Computed values

With HISS, we obtain for (H₂)_i in a-InZnO (In:Zn = 1:2) (Fermi energy at the conduction band edge, relative to gaseous H₂) (remark: a learned potential made the glass; not checked against measurements) a standard deviation over sites beside voids of the formation energy (charge 0, where H2 stays whole) of 0.15 eV.
With r2SCAN+rVV10, we obtain for monoclinic (P21/c) Hf0.5Zr0.5O2 with Al on 12.5% of the cation sites, Si on 6.25% of the cation sites and compensating vacancies on 3.12% of the O sites (stress-free, one quasi-random Hf13Zr13Al4Si2O62 cell) an effective coordination number of Al of 5.0, a mean bond length of Al of 1.885 Å, an effective coordination number of Hf of 6.2, a mean bond length of Hf of 2.104 Å, an effective coordination number of Zr of 6.3 and a mean bond length of Zr of 2.121 Å.
With transition-state theory on rev-vdW-DF2//r2SCAN+rVV10, we obtain for the reaction O-H* + SiMe3(NMe2) → O-SiMe3* + HNMe2 (SiMe3(NMe2) = (dimethylamino)trimethylsilane) on a-Ta₂O₅ with a surface OH coverage of 4.7 per nm² (in-plane cell area 1.27 nm², pressure of the gas 10 Pa) (remark: this method missed its lab check on sticking probabilities; a lower path may exist; one patch of a glass that a learned potential made; the slab has a lower form; with estimated vibrations) a log10 of the net rate per site in s⁻¹, ignoring competing reactions (150 °C) of 4.1, a log10 of the net rate per site in s⁻¹, ignoring competing reactions (250 °C) of 3.3, a log10 of the net rate per site in s⁻¹, ignoring competing reactions (350 °C) of 2.6 and a log10 of the net rate per site in s⁻¹, ignoring competing reactions (450 °C) of 2.1.
With HSE06-D3(BJ)//r2SCAN+rVV10, we obtain for the etch step (*N)2SiF2 + HF(g) + MeOH(g) → (*N)SiF3 + *NH + CH3OH(g) (HF breaking the Si-N back bond, with MeOH as the proton's relay; once the site has reacted with 1 HF; the site also has a dative bond to *NH2) on β-Si3N4(0001) with 6.0 NH2 and 6.0 NH per nm² (1.50 nm² cell) (remark: r2SCAN+rVV10 missed its lab check on barriers; a lower path may exist) a transition-state energy (relative to the separated reactants) of -0.03 eV and a reverse barrier (from the adsorbed products) of 0.96 eV.
With PBEsol on r2SCAN+rVV10 geometries, we obtain for Ba-doped SrTiO₃ perovskite (3 Ba replacing Sr per 4 f.u.) (lowest arrangement found, (001) film at +3% biaxial strain, space group Pmm2, pseudocubic axes a ≤ b) (remark: this method missed its lab check; for one orientation of the dopants) an optical permittivity along a of 5.37, an optical permittivity along b of 5.37 and an optical permittivity along c of 5.99.
With scalar-relativistic PBE0, we obtain for the isolated neutral F–Mo diatomic system (lowest state found, head-on (180° c.m. scattering), c.m. energies) (remark: not checked against measurements) a distance of closest approach (at 1000 eV) of 0.455 Å and a distance of closest approach (at 3000 eV) of 0.2975 Å.
Calculations on randomly placed Zr vacancies in ZrN [Fm-3m] (5.8 per 100 lattice sites, or 12% of the Zr sites) with LDA on PBEsol geometries yield a density of states at the Fermi level of 0.24 states/(eV atom).
With optB88-vdW//rev-vdW-DF2, we obtain for MoSi2-type Ti₂Zn [I4/mmm] (remark: not checked against measurements) a harmonic free energy of formation at 200 °C of -0.150 eV/atom, a harmonic free energy of formation at 300 °C of -0.148 eV/atom and a harmonic free energy of formation at 400 °C of -0.145 eV/atom.
With r2SCAN+rVV10, we obtain for Al lattice-matched in-plane to an W(110) substrate a lower principal misfit strain (positive if stretched) (against its own fcc (111)) of -8.5 %, a higher principal misfit strain (positive if stretched) (against its own fcc (111)) of 12.1 % and a biaxial misfit strain (positive if stretched) (against bcc (110) at the same volume per atom) of -0.2 %.
With DFT-r2SCAN, we obtain for the Σ31 (651)[-111] symmetric tilt grain boundary in fcc Ir a radius of the largest interstitial hole, to the nearest nucleus of 2.17 Å.
With RPBE//rev-vdW-DF2, we obtain for Ti(CH3)2(NH3)Cp2 adsorbed on N/Ti-terminated TiN(100) (remark: the same calculation in rev-vdW-DF2 missed its lab check) a formation energy (against Ti(s), CH4(g), NH3(g) and H2(g)) of 14.22 eV.
With DFT-r2SCAN, we obtain for an O atom (bonded to 4 In at 2.15 to 2.35 Å) in a-InGaZnO₄ cooled at a rate of 3 × 10¹² K/s (quenched structure 5, no defects) (remark: such values missed their lab check; a learned potential made the glass) a quadrupole coupling C_Q of ¹⁷O of 2.99 MHz and a field-gradient asymmetry η of 0.35.
Calculations on HfO₂:Sn (Pca2₁, Sn on 3.12% of cation sites) (all stresses relaxed to zero, one SQS model Hf₃₁SnO₆₄, homogeneous (not domain-wall) switching with polar and spacer layers swapped) with DFT (LDA) (remark: the same calculation in r2SCAN+rVV10 missed its lab check; real films switch at far lower fields) yield an intrinsic coercive field from the path's steepest slope (forward) of 20.8 MV/cm and an intrinsic coercive field from the path's steepest slope (backward) of 20.8 MV/cm.
Calculations on Cl atom loss from gaseous RhCl₂Br to form RhClBr with B2GP-PLYP-D3(BJ)//ωB97X-D3(BJ) (remark: not checked against measurements; a ground state's spin is unsure) yield a bond dissociation energy at 0 K of 2.38 eV.
With DFT-r2SCAN, we obtain for the Σ77 (8-23)[11-2] symmetric tilt grain boundary in bcc W a shortest W-W distance of 2.48 Å.
With BEEF-vdW on rescaled rev-vdW-DF2 geometries, we obtain for one Sb atom replacing one Si atom 2.5 Å under the Si-terminated (112) face of MoSi₂ in its tetragonal form (remark: the same calculation in rev-vdW-DF2 missed its lab check on pure metals) a substitution energy (Sb taken from gaseous SbH3 minus 3/2 H2, Si returned to solid Si) of 0.79 eV and a segregation energy (from the like site 4.4 Å deep, negative if this site is favored) of 0.28 eV.
With scalar-relativistic MP2, we obtain for the isolated neutral S–Cl diatomic system (lowest-energy state found, with respect to the isolated atoms) (remark: not checked against measurements) an interaction energy (1.6 Å apart) of -0.099 eV and an interaction energy (1.8 Å apart) of -2.481 eV.
Calculations on the etch step (*Si)2SiF2 + HF(g) + NH3(g) → (*Si)SiF3 + *SiH + NH3(g) (HF breaking the Si-Si back bond, with NH3 as the proton's relay; once the site has reacted with 1 HF) on Si(111), with one H on each top Si atom (1.15 nm² cell) with transition-state theory on rev-vdW-DF2//r2SCAN+rVV10 (remark: r2SCAN+rVV10 missed its lab check on barriers) yield a log10 of the rate constant of crossing the barrier in s⁻¹ (from an intermediate, 25 °C) of 2.3, a log10 of the rate constant of crossing the barrier in s⁻¹ (from an intermediate, 250 °C) of 7.1 and a log10 of the rate constant of crossing the barrier in s⁻¹ (from an intermediate, 600 °C) of 9.7.
Calculations on AlH₂I on the Al/Co-terminated (110) surface of CoAl with r2SCAN+rVV10//rev-vdW-DF2 (remark: the same calculation in rev-vdW-DF2 missed its lab check on binding energies; some starts fell apart, so it may be short-lived; the slab's lower magnetic state isn't used) yield a harmonic free energy of adsorption at 10 Pa (200 °C) of -2.90 eV, a harmonic free energy of adsorption at 10 Pa (300 °C) of -2.66 eV and a harmonic free energy of adsorption at 10 Pa (400 °C) of -2.41 eV.
Calculations on an I atom (bonded to 3 Ru of the surface) of reacted HI (split into I (on Ru) and H (on Ru)) on bare Ru(0001) (coverage 0.99 per nm²) with RPBE ΔSCF on r2SCAN+rVV10 geometries (remark: not checked against measurements; other products may be lower) yield a core-level I 3d5/2 binding-energy shift (relative to I bonded to H in gaseous HI, after adding the adsorbate-free surface's work function) of -2.70 eV.
With r2SCAN+rVV10, we obtain for the etch step *Pt + *Br → PtBr(g) (the Pt is an adatom, and takes Br from the terrace) on Pt(111) with a terrace Br density of 0.9 per nm² (1.07 nm² slab cell) (remark: its electronic state is in doubt; the saddle may be that of another motion) a Bader charge of the reacting Br atom at the transition state of -0.27 e.
Calculations on fcc Rh(111) with one adsorbed Cl atom per cell (100 Å² surface cell) with DFT-r2SCAN (remark: not checked against measurements) yield a fraction of reflected electrons that keep their in-plane wavevector of 0.74 and a fraction of electrons reflected into another band of 0.37.
Calculations on a free-standing (101) film of 5 cation layers cut from tetragonal (P42/nmc) ZrO2 (indexed on a 3.6 × 3.6 × 5.2 Å cell, with 1 NH3 taken up on each face per 45 Å² cell) with one-shot HSE06 on r2SCAN+rVV10 orbitals and geometries (remark: not checked against measurements) yield a surface energy (mean of both faces, relative to the crystal and free NH3 at 0 K) of 0.77 J/m², an energy relative to the bulk monoclinic (P21/c) phase and free NH3 at 0 K of 315.1 meV per cation, an energy of the crystal that it was cut from relative to the bulk monoclinic (P21/c) phase of 96.6 meV per cation and an energy change from the bare film (per NH3 taken up, negative if favorable) of -1.106 eV.
With DFT-r2SCAN, we obtain for the self-trapped-hole peroxide state (q = +2) in a-In-Ga-Zn-O with In:Ga:Zn = 5:1:6 (on atoms within a few Å of an O site at the top of the valence band, originally bonded to Zn at 1.89 Å, Zn at 1.93 Å, Zn at 1.95 Å, Zn at 2.04 Å, Fermi level at the conduction band minimum, against the perfect film) (remark: a learned potential made the glass; not checked against measurements, and a related check on crystals missed; one site in one model; the holes would rather be in the valence band) a formation energy (charge +2) of 2.59 eV.